{"formula": "bixbyite indium oxide", "case": "substitutional N on the O site neighboring substitutional Ti on the In site, charge +3, C1 symmetry", "xc": "PBEsol at r2SCAN's lattice", "N-O bond distance at the defect site [Å]": 1.349}